Compound & Space group & Case & Method & Density of states N(E) averaged over approximately E$_F$ ± 0.2 eV [states/eV per atom] \\
\hline
tetragonal barium indium germanide BaIn$_4$Ge$_2$(0 0 1) surface & P4$_2$/mnm & 6.7 Å slab & DFT-HSE06 & 0.339 \\